Calculated properties

compound	case	functional	remark	result
bare silicon (001) surface with a 2×1 reconstruction	band of the Si-B stretch of BH2 bonded to Si (mixed with the motion of the slab's own bonds; one mode per cell) at the reacting site after the step BH3(g) → BH2* + H* (at the two atoms of one dimer (bare Si and bare Si)), simulation cell of 2.4 nm²	rev-vdW-DF2	not checked against measurements; the product may have lower forms	IR intensity per cell with the field normal to the surface 0.8 km/mol
α-cristobalite SiO2(101) slab bearing 4.9 single silanols (≡Si-OH) per square nanometer of surface	band of the bend of CH bonded to two C and Hf (the 6th highest in wavenumber of 6 such; 3 modes per cell) at the reacting site after the step O-Hf(C5H5)(NMe2)2* → O-HfH(C5H5)(NMe2)* + MeN=CH2 (earlier: HfCp(NMe2)3 binds at O-H and loses NMe2 as HNMe2), simulation cell of 1.6 nm²	DFT-PBEsol	not checked against measurements; the product may have lower forms; rough, from few k-points	IIR per cell (in-plane, x + y) 36 km/mol